Computed values

r²SCAN+rVV10 run on BaZnSb2 [I4/mmm] finished: share of sunlight that a flat surface absorbs = 54 %, plasmonic quality −ε1/ε2 at 300 nm = 0.13
r²SCAN, of the electrons alone, at long wavelengths run on Ba3Sn2O7 [I4/mmm] finished: refractive index = 2.030, birefringence = 0.011
DFT (r2SCAN) run on LaC6 [R-3m] finished: density = 4.50 g/cm³, energy above competing phases = 16 meV/atom, cohesive energy = 7.23 eV/atom, states at Fermi level = 0.23 per eV per atom
DFT (r2SCAN) run on Li2GeWO6 [P312] finished: computed band gap = 2.6 eV